Calculated properties

Q: What does PET-OMAD-S (machine-learned potential) give for Cd5MgSe4Te2 [P3m1] (+0.8% uniaxial deformation along [11-20])?
A: The atomic volume is 29.9 A^3/atom.